Simulation summary

## AlGa2P2As (P3m1)
PBE+D3(BJ) results
remark: doubtful: it includes the strain energy of another functional's geometry
ΔHf: -0.41 eV per atom

## Ga5As3Sb2 (C2)
PET-OMAD-S+D3(BJ) (machine-learned potential) results
ΔHf: -0.18 eV per atom